Compound, Space group, System, Functional, Result
GeSi2N4, Cc, +1.6% uniaxial strain along [100], DFT (PBE), E_strained − E_unstrained 1.720 meV atom⁻¹; uniaxial stress (tension positive) 3.435 GPa
trigonal Te, P3121, -, r²SCAN+D3(BJ), minimum optical phonon frequency ω_min at the Γ point (imaginary modes negative) 89.20 1/cm
Sr2RhO4, I4/mmm, -, RPBE, net magnetic moment μ 0.13 μ_B/atom
orthorhombic NaLaTi2S6, Amm2, -, MACE-MPA-0 (machine-learned potential), volume 21.7 Å³ per atom
HgZnSeTe, P3m1, -, Stillinger-Weber (force field), volume 28.2 Å³ per atom
hexagonal LiInPCl, P-6m2, -, DFT (PBE), volume 27.0 Å³ per atom
β-brass (CuZn), Pm-3m, "biaxial ε_∥ = -1.2%, (110) plane", r2SCAN meta-GGA, DOS near E_F (about ±0.2 eV) 0.232 states/eV per atom; average Fermi velocity 13.50 10⁵ m/s; E_strained − E_unstrained 2.552 meV atom⁻¹; average in-plane stress (σ_xx + σ_yy)/2 (tensile > 0) -3.080 GPa
orthorhombic TaNb2P3, Cmmm, -, DFT (PBEsol), DOS near E_F (about ±0.4 eV) 0.577 states/eV per atom